DFT results

Q: What does DFT-PBE give for L12 Ag₃In(111) (d_slab = 7.3 Å)?
A: The surface energy γ is 0.60 J/m2.

Task: estimate the DFT-r2SCAN result for rhombohedral Li₂HCl(10-10) [R-3m] (d_slab = 4.8 Å).
Answer: calculated band gap 4.17 eV